Simulation summary

When the reaction WF6 → WF5* + F* at a full inhibitor layer of aniline (bound by aniline → C6H6N* + ½ H2; 4.5 per nm²) on clean (100)-oriented TiN surface (1.78 nm² cell, gas at 10 Pa) is calculated with transition-state theory on rev-vdW-DF2//r²SCAN+rVV10 (remark: not checked against measurements; from a constrained structure, not a true saddle; other bonds change too; the top may be a constrained point on the way into the layer; with estimated vibrations), the log k_b (base 10, backward reaction, s⁻¹) at 400 °C is -4.5.